Computed values

At the r2SCAN with spin–orbit coupling level, holes in B-V2O5 in C2/c shows a Seebeck coefficient at 600 K (doping 1e+18 per cm³) of 738 μV/K, a Seebeck coefficient at 600 K (doping 1e+19 per cm³) of 540 μV/K, a Seebeck coefficient at 600 K (doping 1e+20 per cm³) of 344 μV/K and a Seebeck coefficient at 600 K (doping 1e+21 per cm³) of 166 μV/K.
According to HSE06 with spin–orbit coupling, electrons in LiAlB14 in Imma has a Seebeck coefficient at 600 K (doping 1e+18 per cm³) of -544 μV/K, a Seebeck coefficient at 600 K (doping 1e+19 per cm³) of -347 μV/K, a Seebeck coefficient at 600 K (doping 1e+20 per cm³) of -163 μV/K and a Seebeck coefficient at 600 K (doping 1e+21 per cm³) of -44 μV/K.
According to r2SCAN with spin–orbit coupling, conduction electrons in SnSi₂O₆ in #15 has a Seebeck coefficient at 600 K (doping 1e+18 per cm³) of -494 μV/K, a Seebeck coefficient at 600 K (doping 1e+19 per cm³) of -299 μV/K and a Seebeck coefficient at 600 K (doping 1e+20 per cm³) of -125 μV/K.
According to HSE06 with spin–orbit coupling, conduction electrons in YCuS₂ in #62 has a Seebeck coefficient at 600 K (doping 1e+18 per cm³) of -680 μV/K, a Seebeck coefficient at 600 K (doping 1e+19 per cm³) of -482 μV/K, a Seebeck coefficient at 600 K (doping 1e+20 per cm³) of -285 μV/K and a Seebeck coefficient at 600 K (doping 1e+21 per cm³) of -107 μV/K.